Zn$_3$Mg$_5$SSe$_7$ in R3m (same cell size and shape as Cd$_5$Zn$_3$SSe$_7$) was studied in vdW-DF-cx, where its calculated min. direct gap equals 1.529 eV. Within r²SCAN, RuTiLa$_2$O$_6$ in P4/mmm (under an applied pressure of 8 GPa) is found to have a density of states within about 0.2 eV of the Fermi energy of 0.252 states/eV per atom. In experiments on PtSb (B8_1, P63/mmc), the band gap is 0 eV (a metal, no gap). PtSb in F-43m was studied in WC, where its calculated band gap E$_g$ equals 0.00 eV. ScBiSeTe$_2$ in R3m was studied in PBE+D3(BJ), where its lowest ω$_{opt}$(Γ) (< 0 if imaginary) equals 41.80 cm^-1.